First-principles data

hexagonal AlVO4 in P63mc, hexagonal | r²SCAN | calculated density 1.88 g cm⁻³
monoclinic Sc2Ru2Si2C in C2/m, monoclinic | r²SCAN | number of electrons in occupied 3d states per Sc atom 1.8 | DOS-weighted average of E − EF over occupied Sc 3d states -2.29 eV | number of electrons in occupied 4d states per Ru atom 7.3 | DOS-weighted average of E − EF over occupied Ru 4d states -3.45 eV | number of electrons in occupied 3p states per Si atom 2.9 | DOS-weighted average of E − EF over occupied Si 3p states -3.74 eV
cubic Li4AgCu3F12 in Im-3, cubic | r2SCAN+U | number of electrons in occupied 4d states per Ag atom 9.7 | DOS-weighted average of E − EF over occupied Ag 4d states -0.87 eV | number of electrons in occupied 3d states per Cu atom 9.1 | DOS-weighted average of E − EF over occupied Cu 3d states -2.92 eV | number of electrons in occupied 2p states per F atom 5.7 | DOS-weighted average of E − EF over occupied F 2p states -2.76 eV
CsErMnCl6 in P312 | r2SCAN+U+rVV10 shifted to the HSE06 gap | refractive index perpendicular to the c axis at 589 nm 1.67 | real part of the refractive index for E ∥ c at 589 nm 1.66
triclinic Ni8SnAs2 in P-1, triclinic | r²SCAN | DOS at EF 0.56 per eV per atom
rhombohedral Pb9(ClO4)2F16 in R-3, rhombohedral | r2SCAN+rVV10 | hole effective mass in the ab plane 16 m_0
trigonal NaPbMoF6 in P-31c, trigonal | r2SCAN+U | average Bader charge of Na 0.90 e | average Bader charge of Pb 1.66 e | average Bader charge of Mo 2.16 e | average Bader charge of F -0.79 e
CoNiCuAl in F-43m | r²SCAN | free-carrier plasma frequency 4.87 eV | rms Fermi velocity ⟨v_F²⟩^(1/2) 5.17 ×10⁵ m/s | interconnect figure of merit ρλ 11.2 ×10⁻¹⁶ Ω m²
tetragonal Y5Ru4Cu in P4/mmm, tetragonal | r²SCAN | ρλ product along the least favorable axis 13.0 ×10⁻¹⁶ Ω m²
orthorhombic CsCaI3 in Pnma | r2SCAN+rVV10 | mean atomic volume 45 Å³ per atom
monoclinic Ra2SnTe2S2 in P21/m, monoclinic | r2SCAN+rVV10 | ΔE_hull 0.0 meV per atom | cohesive energy 4.05 eV per atom | calculated density 5.98 g cm⁻³ | E_form (SOC) -1.482 eV per atom
orthorhombic Ti2ICl3 in Pmn21, orthorhombic | r2SCAN+U+rVV10 shifted to the HSE06 gap | refractive index at 589 nm for light polarized along a 2.10 | refractive index at 589 nm for light polarized along b 2.03 | real part of the refractive index for E ∥ c at 589 nm 1.93
orthorhombic Sr4RhNbO8 in Cmmm, orthorhombic | r2SCAN shifted to the HSE06 gap | direct absorption onset at α = 1 μm⁻¹ 4.15 eV | computed absorption threshold measured from the band-gap energy 0.89 eV | direct absorption onset at α = 10 μm⁻¹ 4.29 eV | 589 nm absorption coefficient due to k-conserving transitions 0.00 per μm | η_max of an ideal 0.5 μm thick solar cell (direct transitions only) 0.0 %
monoclinic C6H8O6 in P21, monoclinic | r2SCAN+rVV10 shifted to the HSE06 gap | static refractive index n(0) 1.61 | high-frequency relative permittivity 2.60 | index of refraction at 589 nm 1.63 | Δn (long-wavelength limit) 0.050 | birefringence Δn at 589 nm 0.052 | V-number 74
tetragonal Mg6CrVO8 in P4/mmm, tetragonal | r2SCAN+U | width of the photon-energy range with hyperbolic dispersion 0.46 eV | average interband ε₂ between 800 and 2500 nm 1.2
orthorhombic Ba4PoSe3 in Pmmm, orthorhombic | HSE | computed direct gap Eg^dir 2.33 eV | computed SOC-corrected band gap 1.78 eV | computed minimum direct band gap with spin-orbit coupling 1.79 eV
trigonal CsNaThF6 in P-3, trigonal | r²SCAN | CBM effective mass 11.00 m_0
orthorhombic V4Cr3Ru in Pmmm, orthorhombic | r²SCAN | Ru magnetic moment 0.38 μB
tetragonal SrPt3Ge in P4/nmm, tetragonal | r²SCAN | volume-normalized absorption cross section of a small nanosphere in water (400–700 nm) 17 μm²/μm³ | volume-normalized absorption cross section of a small nanosphere in water (700–1350 nm) 3.9 μm²/μm³
trigonal Mg2Pt3Al in P-3m1, trigonal | r²SCAN | wavelength of the reflectance dip 520 nm | reflectivity at the bottom of the spectral dip 53 %
trigonal Sr3Mn2UO9 in P-3m1, trigonal | r2SCAN+U | mean atomic volume 13 Å³ per atom
rhombohedral Yb2Zn17 in R-3m, rhombohedral | r²SCAN | Yb 5d partial density of states at the Fermi level per eV per Yb atom 0.83 | Yb 4f partial density of states at the Fermi level per eV per Yb atom 1.53 | Zn 3d partial density of states at the Fermi level per eV per Zn atom 0.007
YNb6Sn6 in P6/mmm | r²SCAN | average Bader charge of Y 1.60 e | average Bader charge of Nb 0.48 e | average Bader charge of Sn -0.75 e
La6RuIrPt2 in R3 | r²SCAN | free-carrier plasma frequency 2.13 eV | rms Fermi velocity ⟨v_F²⟩^(1/2) 2.78 ×10⁵ m/s | interconnect figure of merit ρλ 32.3 ×10⁻¹⁶ Ω m² | smallest intraband plasma frequency 2.13 eV | ωp,max 2.15 eV | electrical resistivity times electron mean free path (ρ·λ) for transport along the best axis 31.8 ×10⁻¹⁶ Ω m²